{"formula": "α-Al2O3", "sg": "R-3c", "case": "La(Al)–Zr(Al), most stable configuration of each charge state", "xc": "r2SCAN", "remark": "not checked against measurements", "lowest principal value of the elastic dipole tensor for q = +1, E_F = E_VBM (positive = expansive) [eV]": 38.8, "intermediate principal double-force moment of the defect (elastic dipole, positive = expansive), charge +1, Fermi level at the top of the valence band [eV]": 51.1, "largest principal value of the elastic dipole tensor in charge state +1 with the Fermi level at the VBM (positive for lattice expansion) [eV]": 51.1}
{"formula": "2H-AlN", "case": "Mg(Al)–Zr(Al), most stable configuration of each charge state", "xc": "HSEsol", "remark": "not checked against measurements", "lowest principal value of the elastic dipole tensor for q = +1, E_F = E_VBM (positive = expansive) [eV]": 15.7, "intermediate principal double-force moment of the defect (elastic dipole, positive = expansive), charge +1, Fermi level at the top of the valence band [eV]": 18.9, "largest principal value of the elastic dipole tensor in charge state +1 with the Fermi level at the VBM (positive for lattice expansion) [eV]": 19.0}
{"formula": "cubic diamond (C)", "case": "B(C)–O(C), most stable configuration of each charge state", "xc": "DD-r2SCAN", "remark": "the spin is unsure", "lowest principal value of the elastic dipole tensor for q = -1, E_F = E_VBM (positive = expansive) [eV]": 1.4, "intermediate principal double-force moment of the defect (elastic dipole, positive = expansive), charge -1, Fermi level at the top of the valence band [eV]": 23.6, "largest principal value of the elastic dipole tensor in charge state -1 with the Fermi level at the VBM (positive for lattice expansion) [eV]": 24.3}
{"formula": "wurtzite GaN", "case": "Ca(Ga)–Si(Ga), most stable configuration of each charge state", "xc": "HSEsol", "remark": "not checked against measurements", "P_min (q = 0), lowest principal value of the elastic dipole tensor P_ij (P > 0 for expansion) [eV]": 3.0, "median of the three elastic dipole tensor eigenvalues for the defect with charge 0 (positive when the crystal tends to expand) [eV]": 6.7, "maximum eigenvalue of the elastic dipole tensor P_ij for q = 0 (positive = expansive) [eV]": 10.8}
{"formula": "monoclinic ZrO2", "sg": "P2_1/c", "case": "C(O)–Ga(Zr), most stable configuration of each charge state", "xc": "r2SCAN", "remark": "not checked against measurements", "lowest principal value of the elastic dipole tensor for q = +1, E_F = E_VBM (positive = expansive) [eV]": -6.4, "intermediate principal double-force moment of the defect (elastic dipole, positive = expansive), charge +1, Fermi level at the top of the valence band [eV]": -1.1, "largest principal value of the elastic dipole tensor in charge state +1 with the Fermi level at the VBM (positive for lattice expansion) [eV]": 10.1}
{"formula": "rhombohedral LaAlO3", "sg": "R-3c", "case": "Mn on Al's site, in its lowest form at each charge", "xc": "r2SCAN", "remark": "rough, as the host's stress is far from linear; the supercell may bias an open shell's anisotropy; not checked against measurements", "P_min (q = 0), lowest principal value of the elastic dipole tensor P_ij (P > 0 for expansion) [eV]": 4.9, "median of the three elastic dipole tensor eigenvalues for the defect with charge 0 (positive when the crystal tends to expand) [eV]": 7.4, "maximum eigenvalue of the elastic dipole tensor P_ij for q = 0 (positive = expansive) [eV]": 10.6}
{"formula": "cubic GaAs", "case": "Ni(i), most stable configuration of each charge state", "xc": "r2SCAN", "lowest principal value of the elastic dipole tensor for q = +1, E_F = E_VBM (positive = expansive) [eV]": 1.0, "intermediate principal double-force moment of the defect (elastic dipole, positive = expansive), charge +1, Fermi level at the top of the valence band [eV]": 4.0, "largest principal value of the elastic dipole tensor in charge state +1 with the Fermi level at the VBM (positive for lattice expansion) [eV]": 4.0}
{"formula": "α-quartz SiO2", "sg": "P3221", "case": "Ga on Si's site next to interstitial H, in its lowest form at each charge", "xc": "HSEsol", "remark": "the supercell may bias an open shell's anisotropy; not checked against measurements", "lowest principal value of the elastic dipole tensor for q = +1, E_F = E_VBM (positive = expansive) [eV]": -2.8, "intermediate principal double-force moment of the defect (elastic dipole, positive = expansive), charge +1, Fermi level at the top of the valence band [eV]": 2.6, "largest principal value of the elastic dipole tensor in charge state +1 with the Fermi level at the VBM (positive for lattice expansion) [eV]": 4.2}
{"formula": "4H-SiC", "case": "defect pair of a vanadium-for-Si substitution and the F interstitial, most stable configuration of each charge state", "xc": "r2SCAN", "remark": "not checked against measurements", "lowest principal value of the elastic dipole tensor for q = -1, E_F = E_VBM (positive = expansive) [eV]": 14.8, "intermediate principal double-force moment of the defect (elastic dipole, positive = expansive), charge -1, Fermi level at the top of the valence band [eV]": 18.3, "largest principal value of the elastic dipole tensor in charge state -1 with the Fermi level at the VBM (positive for lattice expansion) [eV]": 19.8}
{"formula": "polar orthorhombic HfO2", "sg": "Pca2_1", "case": "C(O)–N(O), most stable configuration of each charge state", "xc": "r2SCAN", "remark": "the supercell may bias an open shell's anisotropy; not checked against measurements", "P_min (q = 0), lowest principal value of the elastic dipole tensor P_ij (P > 0 for expansion) [eV]": -12.0, "median of the three elastic dipole tensor eigenvalues for the defect with charge 0 (positive when the crystal tends to expand) [eV]": 7.4, "maximum eigenvalue of the elastic dipole tensor P_ij for q = 0 (positive = expansive) [eV]": 18.2}
{"formula": "rutile SnO2", "sg": "P42/mnm", "case": "Nb on Sn's site next to Zn on Sn's site, in its lowest form at each charge", "xc": "HSE06", "remark": "the supercell may bias an open shell's anisotropy; not checked against measurements", "P_min (q = 0), lowest principal value of the elastic dipole tensor P_ij (P > 0 for expansion) [eV]": -5.6, "median of the three elastic dipole tensor eigenvalues for the defect with charge 0 (positive when the crystal tends to expand) [eV]": -2.6, "maximum eigenvalue of the elastic dipole tensor P_ij for q = 0 (positive = expansive) [eV]": 8.0}
{"formula": "cubic Y2O3", "case": "Cl(i), in the lowest-energy configuration along its migration path", "xc": "PBEsol", "remark": "a rival form or path lies close; not checked against measurements", "lowest principal value of the elastic dipole tensor for q = +1, E_F = E_VBM (positive = expansive) [eV]": 13.7, "intermediate principal double-force moment of the defect (elastic dipole, positive = expansive), charge +1, Fermi level at the top of the valence band [eV]": 17.5, "largest principal value of the elastic dipole tensor in charge state +1 with the Fermi level at the VBM (positive for lattice expansion) [eV]": 20.9}
{"formula": "zircon-type HfSiO4", "case": "La(Hf)–N(O), most stable configuration of each charge state", "xc": "r2SCAN", "remark": "the pair may not be bound; not checked against measurements", "lowest principal value of the elastic dipole tensor for q = -2, E_F = E_VBM (positive = expansive) [eV]": 30.7, "intermediate principal double-force moment of the defect (elastic dipole, positive = expansive), charge -2, Fermi level at the top of the valence band [eV]": 31.0, "largest principal value of the elastic dipole tensor in charge state -2 with the Fermi level at the VBM (positive for lattice expansion) [eV]": 36.5}
{"formula": "cubic Sc2O3", "sg": "Ia-3", "case": "N on O's site next to a vacancy of Sc, in its lowest form at each charge", "xc": "r2SCAN", "remark": "not checked against measurements", "lowest principal value of the elastic dipole tensor for q = +2, E_F = E_VBM (positive = expansive) [eV]": 1.4, "intermediate principal double-force moment of the defect (elastic dipole, positive = expansive), charge +2, Fermi level at the top of the valence band [eV]": 5.1, "largest principal value of the elastic dipole tensor in charge state +2 with the Fermi level at the VBM (positive for lattice expansion) [eV]": 7.1}
{"formula": "Cu2O", "sg": "Pn-3m", "case": "V(O)–H(i), most stable configuration of each charge state", "xc": "r2SCAN", "remark": "not checked against measurements", "lowest principal value of the elastic dipole tensor for q = -1, E_F = E_VBM (positive = expansive) [eV]": -15.5, "intermediate principal double-force moment of the defect (elastic dipole, positive = expansive), charge -1, Fermi level at the top of the valence band [eV]": -13.9, "largest principal value of the elastic dipole tensor in charge state -1 with the Fermi level at the VBM (positive for lattice expansion) [eV]": -13.1}
{"formula": "diamond-cubic Ge", "case": "As(Ge)–N(Ge), most stable configuration of each charge state", "xc": "r2SCAN", "P_min (q = 0), lowest principal value of the elastic dipole tensor P_ij (P > 0 for expansion) [eV]": -15.1, "median of the three elastic dipole tensor eigenvalues for the defect with charge 0 (positive when the crystal tends to expand) [eV]": -15.1, "maximum eigenvalue of the elastic dipole tensor P_ij for q = 0 (positive = expansive) [eV]": 5.6}